Calculated properties

At the DFT (r2SCAN) level, tetragonal Ba8Ca in I4/mmm shows a mass per unit volume of 3.28 g cm⁻³. According to DFT (r2SCAN), orthorhombic La2SnSi2 in Cmmm (remark: elastically unstable) has a mass per unit volume of 5.89 g cm⁻³. At the DFT (r2SCAN) level, cubic Pd3Sn2S2 in I2_13 shows a mass per unit volume of 7.41 g cm⁻³. At the DFT (r2SCAN) level, CeHSe in P63/mmc shows a mass per unit volume of 6.40 g cm⁻³. At the DFT (r2SCAN) level, triclinic MnTiNbSe4 in P1 shows a mass per unit volume of 5.89 g cm⁻³. At the DFT (r2SCAN) level, monoclinic SrGe7N10 in Pc shows a mass per unit volume of 4.88 g cm⁻³. At the DFT (r2SCAN) level, tetragonal Sr2MgAu4In3 in P-4m2 shows a mass per unit volume of 8.89 g cm⁻³. At the DFT (r2SCAN) level, monoclinic Tl4PaNp3O12 in C2/m shows a mass per unit volume of 9.93 g cm⁻³. At the r2SCAN+U+rVV10 level, rhombohedral MnTeF2 in R-3m (remark: elastically unstable) shows a mass per unit volume of 4.46 g cm⁻³. At the DFT (r2SCAN) level, PbCrO4 in Pnma shows a mass per unit volume of 6.09 g cm⁻³. Experimentally, PbCrO4 (Pnma) has a density of 6.21 g/cm³ (orthorhombic). According to DFT (r2SCAN), Mg(BH4)2 in P42nm has a mass per unit volume of 0.95 g cm⁻³. In experiments on Mg(BH4)2 (P42nm), the density is 0.987 g/cm³ (δ). According to r2SCAN+U, orthorhombic Cr2ZrO7 in Pnnm has a mass per unit volume of 2.79 g cm⁻³.